DFT results

monoclinic Rh2TeSeBr2 (Cm, #8) was studied in r2SCAN+rVV10, where its calculated 1L band gap equals 1.31 eV.